At the r2SCAN molecular dynamics level, a PKA on the O sublattice of IGZO (layered, Ga/Zn-ordered structure, axes b < a < c, bonded to 1 Ga and 3 In, 182-atom cell at 0 K, kicked about 3° off [100], 62° from pointing at a bonded neighbour, on a line that passes 0.9 Å from the In atom 3.9 Å ahead) shows a maximum kinetic energy of any atom other than the PKA at a recoil energy of 11.9 eV of 0.7 eV and a maximum kinetic energy of any atom other than the PKA at a recoil energy of 13.1 eV of 1.0 eV. At the r2SCAN molecular dynamics level, a recoiling Hf atom in HfO2 (monoclinic baddeleyite structure, axes a < b < c, β = 99°, bonded to 7 O, 192-atom cell at 0 K, kicked along [-1 -0.09 0.02], 47° from pointing at a bonded neighbour, on a line that passes 0.8 Å from the O atom 3.5 Å ahead) shows a maximum kinetic energy of any atom other than the PKA at a recoil energy of 35.7 eV of 5.1 eV, a maximum kinetic energy of any atom other than the PKA at a recoil energy of 42.8 eV of 6.4 eV, a maximum kinetic energy of any atom other than the PKA at a recoil energy of 46.9 eV of 7.0 eV and a maximum kinetic energy of any atom other than the PKA at a recoil energy of 51.4 eV of 8.7 eV. At the r2SCAN molecular dynamics level, a PKA on the B sublattice of boron nitride (space group F4̄3m) (bonded to 4 N, 184-atom cell at 0 K, kicked about 3° off [-1-1-1], 68° from pointing at a bonded neighbour, on a line that passes 0.2 Å from the N atom 4.7 Å ahead) shows a maximum kinetic energy of any atom other than the PKA at a recoil energy of 11.9 eV of 1.6 eV, a maximum kinetic energy of any atom other than the PKA at a recoil energy of 14.3 eV of 1.7 eV, a maximum kinetic energy of any atom other than the PKA at a recoil energy of 17.2 eV of 5.8 eV, a maximum kinetic energy of any atom other than the PKA at a recoil energy of 18.8 eV of 3.4 eV, a maximum kinetic energy of any atom other than the PKA at a recoil energy of 20.6 eV of 3.5 eV and a maximum kinetic energy of any atom other than the PKA at a recoil energy of 22.6 eV of 4.3 eV. At the r2SCAN molecular dynamics level, a PKA on the Al sublattice of aluminum antimonide (space group F4̄3m) (bonded to 4 Sb, 144-atom cell at 0 K, kicked along [-1 -0.72 0.65], 11° from pointing at a bonded neighbour, on a line that passes 0.5 Å from the Sb atom 2.6 Å ahead) shows a maximum kinetic energy of any atom other than the PKA at a recoil energy of 6.91 eV of 2.7 eV, a maximum kinetic energy of any atom other than the PKA at a recoil energy of 8.29 eV of 3.2 eV, a maximum kinetic energy of any atom other than the PKA at a recoil energy of 9.95 eV of 4.0 eV, a maximum kinetic energy of any atom other than the PKA at a recoil energy of 11.9 eV of 4.8 eV, a maximum kinetic energy of any atom other than the PKA at a recoil energy of 14.3 eV of 5.9 eV and a maximum kinetic energy of any atom other than the PKA at a recoil energy of 17.2 eV of 7.1 eV.